Compound	System	Functional	Remark	¹⁷O quadrupole coupling constant (C_Q) [MHz]
InGaZnO₄ in the amorphous state	O atom (bonded to 2 In and 2 Zn; 2.61 Å from the defect) at an O vacancy holding one H (charge +1; as H on metal; the missing O was bonded to 1 In and 2 Ga; nearest metals Ga at 1.9 Å, Ga at 2.1 Å, In at 2.3 Å, Zn at 2.8 Å and Zn at 3.1 Å)	HSE06 on r²SCAN geometries	such values missed their lab check; a learned potential made the glass; includes a lasting rearrangement of the glass	-2.06